Simulation summary

We ran r2SCAN+rVV10 on wurtzite HgTe and found that its lightness in the CIE L*a*b* color space is 66, its redness (a*) is 2, its CIELAB b* is -6 and its CIELAB chroma is 6.

We ran r²SCAN on Ti5Ru6As (space group Immm) and found that its lightness in the CIE L*a*b* color space is 80, its redness (a*) is 0.00, its CIELAB b* is -2 and its CIELAB chroma is 2.

When Ti₂Ni₂CuAl₅ (space group P4/mbm) is calculated with r²SCAN, the lightness in the CIE L*a*b* color space is 79, the redness (a*) is 3, the CIELAB b* is 9 and the CIELAB chroma is 9.

We ran r²SCAN on TaNb₂Ru (space group P4/mmm) and found that its lightness in the CIE L*a*b* color space is 81, its redness (a*) is 1, its CIELAB b* is 2 and its CIELAB chroma is 2.

When SrCa2Ni (space group Cmcm) is calculated with r2SCAN+rVV10, the lightness in the CIE L*a*b* color space is 84, the redness (a*) is -1, the CIELAB b* is 3 and the CIELAB chroma is 3.

When La₂ZnAl₇ (space group P4̄m2) is calculated with r²SCAN, the lightness in the CIE L*a*b* color space is 82, the redness (a*) is 2, the CIELAB b* is -2 and the CIELAB chroma is 3.

When ScZrRh (space group Cmcm) is calculated with r²SCAN, the lightness in the CIE L*a*b* color space is 79, the redness (a*) is 1, the CIELAB b* is 7 and the CIELAB chroma is 8.

We ran r²SCAN on SrMg₄AgIn₂ (space group R3̄m) and found that its lightness in the CIE L*a*b* color space is 89, its redness (a*) is -1, its CIELAB b* is -3 and its CIELAB chroma is 3.

When Au₃HfTe₄ (space group P4̄3m) is calculated with r2SCAN+rVV10, the lightness in the CIE L*a*b* color space is 66, the redness (a*) is -4, the CIELAB b* is -1 and the CIELAB chroma is 4.

When Cu₂Au₆Ge (space group C2/m) is calculated with r²SCAN, the lightness in the CIE L*a*b* color space is 84, the redness (a*) is 3, the CIELAB b* is 6 and the CIELAB chroma is 7.

When PaPu2Zn6 (space group R-3m) is calculated with r²SCAN, the lightness in the CIE L*a*b* color space is 83, the redness (a*) is -1, the CIELAB b* is 1 and the CIELAB chroma is 1.

We ran r²SCAN on ScZr2AlC (space group P4/mmm) and found that its lightness in the CIE L*a*b* color space is 77, its redness (a*) is 1, its CIELAB b* is -7 and its CIELAB chroma is 7.